Compound  System  Method  Remark  Result
pristine monoclinic HfO2(-111)  one impact of a neutral 25 eV Ne atom, incident along the normal, on a line that passes 0.80 Å from O 1.2 Å below the top and 1.59 Å from Hf 1.2 Å below the top, slab at 0 K, depths below the host's highest atom, negative above it  r2SCAN molecular dynamics  one trajectory, not a mean  kinetic energy (KE) of the bombarding particle after 27.1 fs 4.84 eV; kinetic energy (KE) of the bombarding particle after 35.6 fs 4.77 eV; kinetic energy (KE) of the bombarding particle after 68 fs 2.03 eV; kinetic energy (KE) of the bombarding particle after 100.6 fs 1.04 eV; kinetic energy (KE) of the bombarding particle after 127.2 fs 0.22 eV; kinetic energy (KE) of the bombarding particle after 211.2 fs 0.10 eV
monolayer of WSe2  one impact of a neutral 35 eV Ar atom, incident along the normal, aimed at a point 0.1 Å from the middle of the widest gap between the top atoms, on a line that passes 1.81 Å from Se at the top and 1.94 Å from Se at the top, slab at 0 K, depths below the host's highest atom, negative above it  r2SCAN molecular dynamics  one trajectory, not a mean  kinetic energy (KE) of the bombarding particle after 1 fs 35.02 eV; kinetic energy (KE) of the bombarding particle after 6 fs 34.90 eV; kinetic energy (KE) of the bombarding particle after 11 fs 34.08 eV; kinetic energy (KE) of the bombarding particle after 16.2 fs 30.94 eV; kinetic energy (KE) of the bombarding particle after 21.7 fs 23.52 eV; kinetic energy (KE) of the bombarding particle after 22.9 fs 21.61 eV
Si(100)-2×1 fully covered by H-Si-Si-H dimers  one impact of a neutral 15 eV Ar atom, incident along the normal, on a line that passes 1.92 Å from Si 1.2 Å below the top and 0.14 Å from Si 2.5 Å below the top, slab at 0 K, depths below the host's highest atom, negative above it  r2SCAN molecular dynamics  one trajectory, not a mean  kinetic energy (KE) of the bombarding particle after 48.3 fs 3.31 eV; kinetic energy (KE) of the bombarding particle after 63.7 fs 0.22 eV; kinetic energy (KE) of the bombarding particle after 147.3 fs 0.03 eV; kinetic energy (KE) of the bombarding particle after 272.7 fs 0.14 eV; kinetic energy (KE) of the bombarding particle after 389.3 fs 0.65 eV; kinetic energy (KE) of the bombarding particle after 457.5 fs 0.72 eV
clean (100) surface of tungsten  one impact of a neutral 25 eV He atom, incident along the normal, on a line that passes 1.21 Å from W at the top and 1.58 Å from W at the top, slab at 0 K, depths below the host's highest atom, negative above it  r2SCAN molecular dynamics  one trajectory, not a mean  kinetic energy (KE) of the bombarding particle after 12.8 fs 14.96 eV; kinetic energy (KE) of the bombarding particle after 15.2 fs 15.07 eV; kinetic energy (KE) of the bombarding particle after 54.7 fs 12.43 eV; kinetic energy (KE) of the bombarding particle after 69.3 fs 1.15 eV; kinetic energy (KE) of the bombarding particle after 106.1 fs 5.76 eV; kinetic energy (KE) of the bombarding particle after 210.7 fs 2.49 eV
rearranged amorphous SiO2 with F  one impact of a neutral 50 eV Ar atom, incident along the normal, aimed at a point 0.1 Å from the middle of the widest gap between the top atoms, on a line that passes 1.84 Å from F 0.5 Å below the top and 1.56 Å from O 1.2 Å below the top, slab at 0 K, depths below the host's highest atom, negative above it  r2SCAN molecular dynamics  the total energy wasn't well conserved; one trajectory, not a mean; a learned potential made the glass  kinetic energy (KE) of the bombarding particle after 61.8 fs 8.07 eV; kinetic energy (KE) of the bombarding particle after 180.7 fs 0.54 eV; kinetic energy (KE) of the bombarding particle after 335.5 fs 0.38 eV